Simulation summary

gaseous NbF5(CO), name: carbonylpentafluoroniobium
functional: ωB97X-D3(BJ)
shortest Nb–F bond length (central atom to ligand): 1.826 Å
longest Nb–F distance from the central atom to a ligand: 1.867 Å
niobium–carbon distance: 2.546 Å
minimum C-Nb-F angle: 78 deg
largest C–Nb–F bond angle: 180 deg
θ_min(F–Nb–F): 88 deg